Computed values

At the r2SCAN level, thallium bismuth fluoride (TlBi₃F₁₀) (space group Fm3̄m) shows a distance to the next valence band of 0.00 eV.